Simulation summary

[r²SCAN] tetragonal Ta3Cr (110) surface (space group P4/mmm), 4.5 Å thin film: work function = 4.6 eV
[r²SCAN] tetragonal Ti2VGe2 (100) surface (space group P4/mbm), 6.5 Å thin film: work function = 4.0 eV
[WC] rhombohedral Au4In2Sb (10-11) surface (space group R-3m), 15.6 Å thin film: work function = 4.5 eV
[r²SCAN+rVV10] PdNi3GeSi (space group P3m1), (11-20) surface, 4.0 Å film: work function = 4.9 eV
[HSE] ScNiSn (space group Pnma), (100) surface, 13.2 Å film: work function = 4.3 eV
[r²SCAN+SOC] rhombohedral Ca2LaN2 (11-20) surface (space group R-3m), 3.7 Å thin film: work function = 1.8 eV
[HSE] hcp Sn (space group P63/mmc), (0001) surface, 5.3 Å film: work function = 4.2 eV [experimental value: Sn (phase not stated): work function = 4.42 eV (polycrystal, not well substantiated, contact potential difference)]
[GGA-PBEsol] CeCrS3 (space group Pnma), (010) surface, 7.4 Å film: work function = 4.4 eV
[GGA-PBEsol] hexagonal LaIrSb (10-10) surface (space group P-62m), 19.4 Å thin film: work function = 2.8 eV
[HSE] tetragonal Sc4ZrAg5 (110) surface (space group P4/mmm), 9.5 Å thin film: work function = 3.7 eV
[LDA] tetragonal IrAu8 (110) surface (space group I4/mmm), 12.2 Å thin film: work function = 5.1 eV
[HSE] GdLa2O3 (space group P-3m1), (10-10) surface, 6.1 Å film: work function = 3.1 eV